According to HSE06, a Nb_i center in c-Si (charge 0, spin 1/2, about C3v symmetry, nucleus: Si with 4 Si at 2.31 to 2.35 Å, 4.84 Å from the atom with the most spin) (remark: sensitive to the k-mesh) has a Voronoi spin population of the atom of 0.030 electrons, a s-orbital spin population in the atom's PAW sphere of 0.006 electrons and a p contribution to the site's PAW-sphere spin magnetisation of 0.014 electrons.